Simulation summary

samarium niobate (C2/c); B3LYP (remark: of the electrons alone, at long wavelengths); RI 2.01; n_max − n_min 0.0614
green phase BaSm2CuO5, at the r2SCAN-D3 optimized geometry; HSE06 (remark: on the structure from r²SCAN+D3, of the electrons alone, at long wavelengths); RI 2.08; n_max − n_min 0.0650
phenakite-type dilithium molybdate; PBE0 (remark: of the electrons alone, at long wavelengths); RI 1.63; n_max − n_min 0.00664
Ba3V4O13 (C2/c); LDA (remark: of the electrons alone, at long wavelengths); RI 1.92; n_max − n_min 0.0621
zinc blende gallium antimonide (F-43m), geometry optimized at the r²SCAN+rVV10 level; HSE06 (remark: on the structure from r²SCAN+rVV10, of the electrons alone, at long wavelengths); RI 3.70; n_max − n_min 0.000 [measured: refractive index 3.843 (at 10000 nm, 300 K, reflectance and transmission)]
B1 rubidium chloride; r2SCAN0 (remark: of the electrons alone, at long wavelengths); RI 1.48; n_max − n_min 0.000 [measured: refractive index 1.479 (at 2000 nm)]
alpha-Bi2O2(SeO3); r2SCANh (remark: of the electrons alone, at long wavelengths); RI 2.10; n_max − n_min 0.124
calciotantite (CaTa4O11); PBE0 (remark: of the electrons alone, at long wavelengths); RI 2.08; n_max − n_min 0.0533